Computed values

BaMgPt [Pnma] (wavelength: 633, thickness: 10) was studied in r2SCAN, for the best-conducting or the mean polarisation, where its energy of the lowest-lying plasmon mode for the most conducting or the mean polarization equals 9.65 eV.
YCBr [C2/m] was studied in r2SCAN+rVV10, for the best-conducting or the mean polarisation, where its energy of the lowest-lying plasmon mode for the most conducting or the mean polarization equals 2.44 eV.
MgAuIn [F-43m] was studied in r2SCAN, for the best-conducting or the mean polarisation, where its energy of the lowest-lying plasmon mode for the most conducting or the mean polarization equals 2.78 eV.
Mg2AlSi3 [P4/mmm] was studied in r2SCAN, for the best-conducting or the mean polarisation, where its energy of the lowest-lying plasmon mode for the most conducting or the mean polarization equals 16.55 eV.
Within r2SCAN+rVV10, for the best-conducting or the mean polarisation, ScCuAs2 [P4/nmm] is found to have an energy of the lowest-lying plasmon mode for the most conducting or the mean polarization of 18.13 eV.
Within PBEsol, for the best-conducting or the mean polarisation, PdPb2 [Fm-3m] (wavelength: 633, thickness: 10) (remark: above a zero of ε1 at 3.82 eV that is too damped to count) is found to have an energy of the lowest-lying plasmon mode for the most conducting or the mean polarization of 11.87 eV.
CaGaN [P4/nmm] was studied in r2SCAN, for the best-conducting or the mean polarisation (remark: above a zero of ε1 at 2.27 eV that is too damped to count), where its energy of the lowest-lying plasmon mode for the most conducting or the mean polarization equals 12.58 eV.
BaZnSbP [P4/nmm] was studied in r2SCAN+rVV10, for the best-conducting or the mean polarisation, where its energy of the lowest-lying plasmon mode for the most conducting or the mean polarization equals 12.64 eV.
Within r2SCAN, for the best-conducting or the mean polarisation, Sr3In11 [Immm] is found to have an energy of the lowest-lying plasmon mode for the most conducting or the mean polarization of 11.02 eV.
SrLaCdH [P4/nmm] (wavelength: 633, thickness: 10) was studied in r2SCAN, for the best-conducting or the mean polarisation, where its energy of the lowest-lying plasmon mode for the most conducting or the mean polarization equals 8.16 eV.
half-Heusler MgPtSb [F-43m] was studied in r2SCAN+rVV10, for the best-conducting or the mean polarisation, where its energy of the lowest-lying plasmon mode for the most conducting or the mean polarization equals 2.16 eV.
LuPdGe [P-62m] was studied in r2SCAN, for the best-conducting or the mean polarisation, where its energy of the lowest-lying plasmon mode for the most conducting or the mean polarization equals 15.68 eV.